GGA-PBEsol gives the band of the antisymmetric deformation of CH3 bonded to N (mixed with the umbrella of CH3 bonded to N; the higher in wavenumber of 2 such; 15 modes per cell) at the reacting site after the step Hf(NMe2)4 → Hf(NMe2)3* + NMe2* on bare (0001)-oriented Ru (1.0 nm² per periodic cell) (remark: such values missed their lab check in r2SCAN+rVV10; the product may have lower forms) an intensity-weighted average harmonic wavenumber of 1408 cm^-1.
HSE06-D3(BJ) predicts that the band of the O-H stretch of OH bonded to two Al (the higher in wavenumber of 2 such; 3 modes per cell) at the reacting site before the step O-H* + SiMe3Cl → O-SiMe3* + HCl on hydroxylated α-Al2O3(0001), with 15.3 bridging OH per nm² (1.4 nm² cell) (remark: such values missed their lab check in r2SCAN+rVV10) has an intensity-weighted average harmonic wavenumber of 3936 cm^-1.
GGA-PBEsol gives the band of the bend of SiH bonded to three Si (8 modes per cell) on (OH + H)/Si(100)-(2×1) with one pair on every dimer and all pairs oriented alike along the row (1.2 nm² per periodic cell) an intensity-weighted average harmonic wavenumber of 576 cm^-1.
PBEsol at r2SCAN's lattice predicts that a H–H defect pair (H_i–H_i) in sinoite (Si2N2O) (charge 0, Cs symmetry, local vibrational mode: the only one, mainly a stretch of H-H) has a harmonic wavenumber of 4250 cm^-1.
GGA-PBEsol predicts that the band of the bend of OH bonded to Si (mixed with the motion of the slab's own bonds; Si-O stretch of OH bonded to Si; the 2nd highest in wavenumber of 3 such; one mode per cell) at the reacting site before the step O-H* + Si(nPr)(OMe)3 → O-Si(nPr)(OMe)2* + MeOH on a-SiO2 terminated by OH at an areal density of 4.1 nm⁻² (1.5 nm² per periodic cell) (remark: such values missed their lab check in r2SCAN+rVV10; one small patch, and a learned potential made the glass; less sure, as it couples to atoms that were held) has a harmonic wavenumber of 853 cm^-1.
rev-vdW-DF2 predicts that the band of the bend of NH bonded to three Al (2 modes per cell) at the reacting site after the step N-H* + Hf(NEtMe)4 → N-Hf(NEtMe)3* + HNEtMe on AlN(10-10), with one NH2 on each top Al and one H on each top N (0.9 nm² cell) (remark: the product may have lower forms) has an intensity-weighted average harmonic wavenumber of 1015 cm^-1.
rev-vdW-DF2 gives the band of the Hf-O stretch of OH bonded to Hf (3 modes per cell) on OH-covered monoclinic HfO2(-111) (2.3 terminal OH nm⁻², 2.3 bridging OH nm⁻², 2.3 H2O nm⁻²) (1.3 nm² per periodic cell) (remark: such values missed their lab check in r2SCAN+rVV10; less sure, as it couples to atoms that were held) an intensity-weighted average harmonic wavenumber of 464 cm^-1.
rev-vdW-DF2 gives the band of the antisymmetric N-H stretch of weakly hydrogen-bonded NH2 bonded to Si (one mode per cell) at the reacting site after the step N-MoCl4* + NH3 → N-MoCl3(NH2)* + HCl (earlier: MoCl5 binds at N-H and loses Cl as HCl; one surface proton had also moved) on (0001) face of beta-Si3N4 carrying 6.0 NH2 sites and 6.0 NH sites per nm² (1.5 nm² per periodic cell) (remark: such values missed their lab check in r2SCAN+rVV10; the product may have lower forms) a harmonic wavenumber of 3463 cm^-1.
PBEsol at r2SCAN's lattice gives a H–vacancy defect pair (H_i–V_O) in cubic In2O3 (charge +1, C1 symmetry, local vibrational mode: the 3rd highest of 3) (remark: the H fills the vacancy; may lie within the host's longitudinal optical band) a harmonic wavenumber of 627 cm^-1.
r²SCAN predicts that an O–O defect pair (O_i–O_i) in 4H-SiC (4H polytype, charge -2, Cs symmetry, local vibrational mode: the only one found about its light atoms, an asymmetric C-O-Si stretch) has a harmonic wavenumber of 1156 cm^-1, a harmonic vibrational wavenumber after ¹⁶O → ¹⁸O substitution of both defect O atoms of 1114 cm^-1 and a harmonic frequency with ¹³C replacing one ¹²C atom 1.44 Å from the defect's O of 1145 cm^-1.
ωB97X-D3(BJ) predicts that gaseous InFI2⁻ (doublet, anion of: fluorodiiodoindium) has a harmonic wavenumber of normal mode 1 of 6 in order of increasing frequency of 41 cm^-1, a harmonic wavenumber of normal mode 2 of 6 in order of increasing frequency of 96 cm^-1, a harmonic wavenumber of normal mode 3 of 6 in order of increasing frequency of 98 cm^-1, a harmonic wavenumber of normal mode 4 of 6 in order of increasing frequency of 166 cm^-1, a harmonic wavenumber of normal mode 5 of 6 in order of increasing frequency of 186 cm^-1 and a harmonic wavenumber of normal mode 6 of 6 in order of increasing frequency of 493 cm^-1.
ωB97X-D3(BJ) predicts that gaseous S(OH)⁺ (triplet, cation of: hydroxosulfur) has a harmonic wavenumber of normal mode 1 of 3 in order of increasing frequency of 861 cm^-1, a harmonic wavenumber of normal mode 2 of 3 in order of increasing frequency of 1109 cm^-1 and a harmonic wavenumber of normal mode 3 of 3 in order of increasing frequency of 3596 cm^-1.
ωB97X-D3(BJ) gives gaseous Ti(NH2)⁻ (triplet, anion of: amidotitanium) a harmonic wavenumber of normal mode 1 of 6 in order of increasing frequency of 225 cm^-1, a harmonic wavenumber of normal mode 2 of 6 in order of increasing frequency of 427 cm^-1, a harmonic wavenumber of normal mode 3 of 6 in order of increasing frequency of 555 cm^-1, a harmonic wavenumber of normal mode 4 of 6 in order of increasing frequency of 1551 cm^-1, a harmonic wavenumber of normal mode 5 of 6 in order of increasing frequency of 3497 cm^-1 and a harmonic wavenumber of normal mode 6 of 6 in order of increasing frequency of 3582 cm^-1.
PBEsol at r2SCAN's lattice gives a Si–N defect pair (SiGa–NO) in indium gallium zinc oxide InGaZnO4 in P2/m, #10 (Ga and Zn ordered in rows, charge +1, C1 symmetry, local vibrational mode: the 2nd highest of 4, shared by the defect's N and Si) (remark: its lab check passed, but had no case like this) a harmonic wavenumber of 801 cm^-1.
r²SCAN predicts that a H–Cl defect pair (H_i–Cl_O) in monoclinic ZrO2 in P2_1/c, #14 (charge 0, at a 3-fold site of O, C1 symmetry, local vibrational mode: the highest of 3) has a harmonic wavenumber of 1525 cm^-1, a harmonic wavenumber for a supercell of 72 lattice sites with single-k-point sampling of 1506 cm^-1 and a harmonic frequency with the defect's H replaced by D of 1091 cm^-1.
RPBE predicts that a Nb–N defect pair (NbW–NSe) in 2H-WSe2 (2H polytype, at the measured lattice, charge 0, Cs symmetry, local vibrational mode: the 3rd highest of 3) has a harmonic wavenumber of 548 cm^-1.